- InNi$_{2}$Gd$_{2}$ (P4/mbm): PBEsol formation energy -0.51 eV/atom
- SnW$_{3}$ (Pm-3n): LDA formation energy 0.31 eV/atom
- Li$_{6}$Si (R-3m): HSE06 formation energy -0.16 eV/atom
- PtIrMnTi (Pmmm): r2SCAN (remark: doubtful) formation energy -0.82 eV/atom
- Cu$_{2}$AuNi$_{3}$ (P6/mmm): PET-OMat-S (machine-learned potential) formation energy 0.28 eV/atom
- CoV$_{5}$ (Cmmm): PET-OMat-S (machine-learned potential) formation energy -0.10 eV/atom
- AgK$_{2}$Rb$_{3}$Sb$_{2}$ (R-3m): PBEsol formation energy -0.39 eV/atom
- Ge$_{2}$SbTe$_{2}$Se (Pm): HSE06 (remark: doubtful: it includes the strain energy of another functional's geometry) formation energy -0.03 eV/atom
- SrSc2O4 (Ama2): SCAN (remark: doubtful: it includes the strain energy of another functional's geometry) formation energy -3.47 eV/atom
- ZnSn$_{2}$PbSe$_{4}$ (P4mm): PBEsol formation energy -0.39 eV/atom
- MgCd2F6 (P-31m): RPA@r²SCAN (remark: doubtful: it includes the strain energy of another functional's geometry) formation energy -2.76 eV/atom
- HfSnS$_{3}$Te (P3m1): LAK (remark: doubtful: it includes the strain energy of another functional's geometry) formation energy -0.97 eV/atom
- Ca$_{2}$KCsAs$_{2}$ (P4mm): PET-OMat-S (machine-learned potential) formation energy -0.85 eV/atom
- BaAu2Si (P63/mmc): HSE06 formation energy -0.41 eV/atom
- CdZnTe2 (P3m1): MS2 (remark: doubtful: it includes the strain energy of another functional's geometry) formation energy -0.37 eV/atom
- Pd$_{4}$W (I4/m): SevenNet-l3i5 (machine-learned potential) formation energy -0.11 eV/atom
- Sn$_{3}$In$_{3}$Ni$_{4}$ (P3m1): PET-OMat-S (machine-learned potential) formation energy -0.14 eV/atom
- SnZnAg$_{2}$S$_{4}$ (Ama2): WC formation energy -0.37 eV/atom
- SnSbAs$_{2}$ (R3m): rVV10 formation energy 0.05 eV/atom
- SnZnSi2O6 (R3): MS2 (remark: doubtful: it includes the strain energy of another functional's geometry) formation energy -2.20 eV/atom
- AgLa$_{2}$Si (Fm-3m): SG4 formation energy -0.45 eV/atom
- AlRhMnNb (F-43m): RPA@PBEsol (remark: doubtful: it includes the strain energy of another functional's geometry) formation energy -0.52 eV/atom
- Sr3Au2Sn3Pb (P1), P1 order with 50% unlike pairs: PBEsol formation energy -0.64 eV/atom
- Al$_{2}$Mg$_{3}$P$_{4}$ (C2/c): r2SCAN formation energy -0.71 eV/atom
- NbAlCN (P4/mmm): PBEsol formation energy -0.68 eV/atom
- RhCs$_{2}$F$_{6}$ (P-3m1): HSE06 formation energy -2.37 eV/atom
- AlAg$_{7}$ (Fm-3m): PBEsol formation energy -0.05 eV/atom
- ZrTi2Pt2NiGe3 (P1), P1 order with 50% unlike pairs: r2SCAN formation energy -0.92 eV/atom
- RuCrCoGa (F-43m): PBEsol formation energy -0.14 eV/atom
- CrCa$_{2}$As$_{3}$ (P-1): LDA formation energy -0.73 eV/atom
- Ga$_{4}$N$_{3}$F$_{3}$ (Cm): r2SCAN formation energy -1.27 eV/atom
- BaTaP2 (R-3m): PBEsol formation energy -0.83 eV/atom